Simulation summary

a free-standing (111) slab of polar orthorhombic (Pca21) HfO2 with 6 cation layers (polar along c, 1×2 in-plane supercell, 2 ion pairs adsorbed (OH⁻ on the positive side, H⁺ on the negative side), 2 substitutional yttrium on hafnium sites and 1 oxygen vacancy per 90 Å² supercell, dopants in the cation plane nearest the negative polar surface) was studied in r2SCAN on r2SCAN+rVV10 geometries (remark: not checked against measurements), where its solution energy relative to bixbyite Y2O3 and monoclinic HfO2 equals -0.690 eV per Y.